{"formula": "Y5Tl2B8", "sg": "#166", "xc": "r2SCAN+rVV10", "shear modulus [GPa]": 87, "Young's modulus [GPa]": 212}
{"formula": "TaW3", "sg": "#12", "xc": "GGA-PBEsol", "shear modulus [GPa]": 135, "Young's modulus [GPa]": 351}
{"formula": "Ga2Ge2AsTe", "sg": "#164", "xc": "r2SCAN+rVV10", "shear modulus [GPa]": 29, "Young's modulus [GPa]": 72}
{"formula": "SnSe2", "sg": "I41/acd", "xc": "r2SCAN+rVV10", "shear modulus [GPa]": 12, "Young's modulus [GPa]": 29}
{"formula": "LaVO4", "sg": "P21/c", "xc": "r²SCAN", "shear modulus [GPa]": 43, "Young's modulus [GPa]": 112}
{"formula": "Nd6O7Se2", "sg": "#164", "xc": "r²SCAN", "shear modulus [GPa]": 53, "Young's modulus [GPa]": 139}
{"formula": "Hf2CS2", "sg": "#164", "xc": "r2SCAN+rVV10", "shear modulus [GPa]": 32, "Young's modulus [GPa]": 82}
{"formula": "Ca5Mg4N6", "sg": "#12", "xc": "r²SCAN", "shear modulus [GPa]": 43, "Young's modulus [GPa]": 112}